Formula	Symmetry	System	Method	Largest phase-matched effective d at 1550 nm [pm/V]	Phase-matched d²/n³ at 1550 nm [pm²/V²]	Powder's d at 1550 nm [pm/V]	Largest d for like polarisations at 1550 nm [pm/V]
N2S3O	Cc	wavelength: 1550	at 1550 nm, r2SCAN carried to HSE06's gap by Miller's rule	3.91	2.54	7.88	15.01